DFT results

Within r²SCAN, Cl at the (20-21)[1-210] symmetric tilt grain boundary of hcp Ru (ground-state solute position, one solute per 0.72 nm² of boundary) is found to have a distance between the chlorine solute and its closest ruthenium neighbor of 2.28 Å, a Bader charge of the Cl solute of -0.50 e and an atomic volume of the Cl solute (Voronoi) of 14.8 Å^3.